Cs₂ScBiTe₄ [#10] was studied in DFT-PBEsol (remark: doubtful), where its hole mass (harmonic mean over directions) equals 0.309 m_e.

Within DFT-PBEsol, Heusler MnCo₂Ti [#225] is found to have a volume of 11.9 Å³ per atom.

Pb₃CdTe₂S₂ [#47] was studied in AM05, where its formation energy equals -0.29 eV per atom.

NiAu [#129] (at p = 4 GPa) was studied in DFT-r2SCAN, where its lattice constant a equals 2.845 Å, its lattice constant c equals 6.799 Å, its density equals 15.43 g/cm³, its mean distance to the nearest neighbour equals 2.506 Å, its shortest distance from Ni to its first shell of neighbours equals 2.372 Å and its longest distance from Ni to its first shell of neighbours equals 2.965 Å.